Calculated properties

SrIn₂Se₄ (I422), lattice fixed to that of CaIn₂Se₄; GW (G0W0@r2SCAN); theoretical Eg (direct): 3.166 eV
tialite (aluminium titanate); DFT (LDA); theoretical Eg (direct): 3.248 eV
CdZnO2 (Pmn21); DFT-HSE06; theoretical Eg (direct): 1.613 eV
SrO₄Br₂ (Ccce), lattice fixed to that of SrO₄Cl₂; rVV10; theoretical Eg (direct): 1.439 eV
AgCd2InS4 (I-42m); DFT (LDA); theoretical Eg (direct): 0.509 eV
2H-tungsten disulphide (P6₃/mmc), +2.25% [112̄0]/[0001] shear strain; rev-vdW-DF2; theoretical Eg (direct): 1.809 eV [experimental value: unstrained WS2 (P63/mmc): smallest direct gap 2.0 eV (300 K, A exciton transition energy, exciton binding not added)]
AuBiOTe (Cmme); vdW-DF3-opt1 (remark: doubtful: the gap is so narrow that the bands may be crossed or inverted); theoretical Eg (direct): 0.150 eV
PbSi5C6 (Pmm2); HISS; theoretical Eg (direct): 1.969 eV; hole effective mass mh* harmonically averaged over directions: 0.632 m_0; Hill shear modulus: 181.4 GPa; polycrystalline Young's modulus (Hill): 427.2 GPa; Poisson's ratio from the Hill-averaged bulk and shear moduli: 0.177; isotropic aggregate VP: 9.415 km/s
SnGeSeTe (P2₁/m), uniaxially strained by +2% along [010], zero transverse strain; DFT (LDA) (remark: doubtful: the gap is so narrow that the bands may be crossed or inverted); theoretical Eg (direct): 0.223 eV
AgCu₂PSe₄ (I4̄2m); HISS+SOC; theoretical Eg (direct): 1.678 eV
YInGaAlP₄ (Pm); DD-r2SCANH; theoretical Eg (direct): 2.114 eV
PbHgS2 (Pmn21), at 1 GPa; DFT-HSE06; theoretical Eg (direct): 1.006 eV
delafossite copper indium oxide (R3̄m); HISS; theoretical Eg (direct): 3.693 eV
Mg₄ZnCdS₆ (C2/m), under an applied pressure of 10 GPa; TASK; theoretical Eg (direct): 3.288 eV
Al₅PAsSb₃ (Imm2), under an applied pressure of 1 GPa; DSH; theoretical Eg (direct): 1.731 eV
Be₂CdZn₂S₅ (R3m), biaxially strained by +3% in the (112̄0) plane; AK13; theoretical Eg (direct): 3.196 eV